With PBE+rVV10L, we obtain for an ultrathin sheet of NbWTe4 a work function of 4.97 eV. With PBE+D3, we obtain for β-indium monoselenide in P6_3/mmc ((0001) plane strained biaxially by -0.8%) a volume of 30.1 Å³/atom. Calculations on TaWCr2P4 in Amm2 (at 6 GPa) with DFT-LDA yield a density of states within about 0.2 eV of the Fermi level of 0.434 states/eV per atom. Calculations on L21 CrCo2Al ((111) plane strained biaxially by +1.5%) with GGA-PBEsol yield a lattice constant a of 5.678 Å, a density of 7.144 g/cm³, a mean distance to the nearest neighbour of 2.419 Å, a shortest distance from Co to its first shell of neighbours of 2.417 Å, a longest distance from Co to its first shell of neighbours of 2.473 Å and a strain normal to the (111) plane of -0.779 %. Experimentally, unstrained CrCo2Al (Heusler, Fm-3m) has a = 5.727 Å.